Within DFT (LDA), Hf2Pd [I4/mmm] (remark: doubtful: the cell isn't fully relaxed) is found to have a density of states within about 0.2 eV of the Fermi energy of 1.565 states/eV per atom and an average vF of 2.556 10⁵ m/s.
ZrNi2B2 [I4/mmm] was studied in DFT (r2SCAN), where its density of states within about 0.4 eV of the Fermi energy equals 0.538 states/eV per atom and its Γ-point frequency of the computational cell's topmost phonon branch equals 664.0 cm^-1.
CaZnSi [C2/m] (on the lattice of CaZnAl) was studied in WC, where its density of states within about 0.2 eV of the Fermi energy equals 0.303 states/eV per atom.
Within HISS, Ag4Al3 [Immm] is found to have a density of states within about 0.2 eV of the Fermi energy of 0.217 states/eV per atom.
α-tantalum hemicarbide [P-3m1] was studied in DFT (r2SCAN), where its bulk resistivity × MFP, basal plane equals 24.08 10⁻¹⁶ Ω m² and its (ρλ)_c equals 19.72 10⁻¹⁶ Ω m².
Within DFT (r2SCAN), HP3-silicon disulfide (+1% axial strain in the [100] direction) is found to have a calculated minimum direct energy gap of 3.741 eV.
Within PBEsol+DMFT, 1T-palladium diselenide (external pressure of 4 GPa) is found to have a largest lasting magnetic moment of any d shell in the paramagnetic regime of 0.032 μ_B, a largest instantaneous d-shell moment m_inst of 0.942 μ_B and a quasiparticle mass enhancement of 1.032.
VIr5 [P4/mmm] (on the lattice of VPt5) was studied in DFT (r2SCAN), where its lowest optical phonon frequency at Γ (imaginary shown as negative) equals 61.07 cm^-1.